DFT results

According to BLYP, ZrVC2 (No. 194) has an E_form of -0.61 eV/atom.

According to SOGGA, TiSnS4 (No. 17) has an E_form of -0.64 eV/atom.

According to SevenNet-0 (machine-learned potential), KAuGe2 (No. 123) has an E_form of 0.42 eV/atom.

According to MACE-MPA-0 (machine-learned potential), MnNi3S4 (No. 215) has an E_form of -0.49 eV/atom.

According to DFT-r2SCAN, MoSiSb (No. 129) has an E_form of -0.11 eV/atom.

At the SCAN level, B3AlN3As (Pm) (remark: doubtful: it includes the strain energy of another functional's geometry) shows an E_form of -0.66 eV/atom.

According to DFT-HSE06, PdAuAgCu (I-4m2) has an E_form of -0.13 eV/atom.

According to DFT (LDA), CoCuPt8 (No. 65) (remark: doubtful: it includes the strain energy of another functional's geometry) has an E_form of 0.00 eV/atom.

At the DFT-r2SCAN level, ordered Zn1.5Cd0.5As2O7 (No. 1) shows an E_form of -1.46 eV/atom.

According to DFT-HSE06, TaV2N (No. 12) (remark: doubtful: it includes the strain energy of another functional's geometry) has an E_form of -0.86 eV/atom.

According to DFT-PBEsol, PtTiCuAl (No. 131) has an E_form of -0.55 eV/atom.

At the DFT-PBEsol level, Sn9C (R3m) shows an E_form of 0.38 eV/atom.

At the SCAN level, SrIn2Ag3 (No. 191) (remark: doubtful: it includes the strain energy of another functional's geometry) shows an E_form of -0.28 eV/atom.

According to DFT-r2SCAN, Mg4IrAgSn2 (No. 187) has an E_form of -0.26 eV/atom.

According to PET-MAD-S 1.6+D3(BJ) (machine-learned potential), LiTlS2 (No. 115) has an E_form of -0.84 eV/atom.

At the PET-MAD-S 1.6 (machine-learned potential) level, ordered FrK2I2Br0.5Cl0.5 (No. 8) shows an E_form of -1.90 eV/atom.

At the DFT-HSE06 level, Cd5SnS4Se2 (P-3m1) shows an E_form of -0.58 eV/atom.

At the DFT-PBEsol level, CsKHgSe2 (I-4m2) shows an E_form of -0.71 eV/atom.

At the MS0 level, SrZn2F6 (C2/m) (remark: doubtful: it includes the strain energy of another functional's geometry) shows an E_form of -2.85 eV/atom.

At the r2SCAN+D3(BJ)-ATM level, Li2PdO3 (No. 12) shows an E_form of -1.48 eV/atom.

According to DFT-PBEsol, ordered MgAs0.5P3.5 (No. 1) has an E_form of -0.30 eV/atom.

At the DFT-PBEsol level, K2MgHfTe4 (No. 121) shows an E_form of -0.87 eV/atom.

According to DFT-HSE06, TaNb2N3 (No. 186) (remark: doubtful: it includes the strain energy of another functional's geometry) has an E_form of -0.80 eV/atom.

At the DFT-PBEsol level, AlSiCN (No. 156) shows an E_form of -0.84 eV/atom.

According to DFT-PBEsol, MnNb2O6 (No. 12) has an E_form of -2.40 eV/atom.

According to DFT-PBEsol, ordered Cd0.2Zn0.8O (No. 160) has an E_form of -1.35 eV/atom.

According to LAK, ReIn (P6/mmm) (remark: doubtful: it includes the strain energy of another functional's geometry) has an E_form of 0.31 eV/atom.

According to optB86b-vdW, Hf2SnS2Se4 (P3m1) has an E_form of -1.11 eV/atom.

At the DFT-PBEsol level, Cu2MgGeTe4 (No. 82) shows an E_form of -0.22 eV/atom.

At the DFT-r2SCAN level, ordered AlP0.125As0.375Sb0.5 (No. 160) shows an E_form of -0.41 eV/atom.

According to DFT-PBEsol, MoPt2-type CrNi2 (No. 71) has an E_form of -0.04 eV/atom.

At the r2SCAN+SOC level, Y3PdZn2 (P4/mmm) shows an E_form of -0.58 eV/atom.